Compound	Symmetry	System	experiment	Functional	Computed energy of the absorption threshold above the fundamental gap [eV]	Refractive index at a wavelength of 589 nm	Birefringence (λ = 589 nm)
2H-AsGa	-	gap: HSE06, wavelength: 589, thickness: 500	AsGa (F-43m): refractive index = 3.27 (at 12005 nm, 300 K)	an independent-particle absorption spectrum (r2SCAN, shifted to HSE06's gap)	0.12	3.59	0.097
CdClHO	P6_3mc	gap: G0W0, wavelength: 589, thickness: 500	-	an independent-particle absorption spectrum (r2SCAN+rVV10, shifted to G0W0's gap)	0.46	1.80	0.014